| compound | system | theory | remark | result |
|---|---|---|---|---|
| amorphous Si75Sr19Ti6 oxide | - | a learned potential | - | density 2.716 g/cm³; number density 66.089 atoms/nm³; mean coordination of the cations 4.550 |
| a-Al–Ti–O (18.2 at.% Al, 18.2 at.% Ti and 63.6 at.% O) | - | r2SCAN with HSE06's shift | a learned potential made the glass | theoretical Tauc gap 4.129 eV; refractive index at 633 nm 2.106 |
| a-Al$_2$O$_3$ | interstitial bromine (Br$_{i}$) | HSE06 hybrid DFT | this method missed its lab check; a learned potential made the glass; only 2 of 6 sites gave a value | standard deviation over sites of the vertical level above valence band (charge -1 to 0) 0.01 eV |
| a-B–Mg–Al–Si–O (23.4 at.% B, 7.8 at.% Mg, 7.4 at.% Al, 2.5 at.% Si and 58.9 at.% O) | - | r2SCAN meta-GGA | a learned potential made the glass | static dielectric constant 5.346 |
| a-Hf–Al–O–N (23.8 at.% Hf, 16.5 at.% Al, 34.6 at.% O and 25.1 at.% N) | - | r2SCAN+rVV10 | a learned potential made the glass | Cahill-Pohl minimum thermal conductivity at 300 K 1.0 W/(m K); Cahill-Pohl minimum thermal conductivity at high temperature 1.2 W/(m K); longitudinal speed of sound 5.46 km/s; transverse speed of sound 2.92 km/s |
| a-Ta–Bi–O (24.9 at.% Ta, 5.1 at.% Bi and 70 at.% O) | - | r2SCAN+rVV10 | a learned potential made the glass | Cahill-Pohl minimum thermal conductivity at 300 K 0.68 W/(m K); Cahill-Pohl minimum thermal conductivity at high temperature 0.72 W/(m K); longitudinal speed of sound 3.56 km/s; transverse speed of sound 2.03 km/s |
| amorphous As17Ge10Se73 | - | r2SCAN with HSE06's shift | a learned potential made the glass; this method failed a lab check: Tauc gap, between like materials | theoretical Tauc gap 1.663 eV |
| amorphous In54Al25W12Zn9 oxide | - | r2SCAN with HSE06's shift | a learned potential made the glass | theoretical Tauc gap 3.443 eV; refractive index at 633 nm 2.003 |